First-principles data

- a-InGaO (In:Ga = 1:2), Ga atom (bonded to 5 O at 1.85 to 2.04 Å), pristine, quenched model 6: r²SCAN with semicore states (remark: such values missed their lab check; a learned potential made the glass) ⁷¹Ga C_Q 13.2 MHz
- a-GaZnO (Ga:Zn = 5:1), Ga atom (bonded to 5 O at 1.89 to 2.01 Å), pristine, quenched model 8: r²SCAN with semicore states (remark: such values missed their lab check; a learned potential made the glass; the sign means little, as η is near 1) ⁷¹Ga C_Q 12.9 MHz
- non-crystalline In–Ga–Zn oxide with [In]:[Ga]:[Zn] = 1:4:1, Ga atom (bonded to 4 O at 1.81 to 1.89 Å), pristine, quenched model 4: r²SCAN with semicore states (remark: such values missed their lab check; a learned potential made the glass) ⁷¹Ga C_Q 20.6 MHz
- a-InGaO (In:Ga = 1:5), Ga atom (bonded to 5 O at 1.88 to 1.97 Å), pristine, quenched model 5: r²SCAN with semicore states (remark: such values missed their lab check; a learned potential made the glass) ⁷¹Ga C_Q 18.3 MHz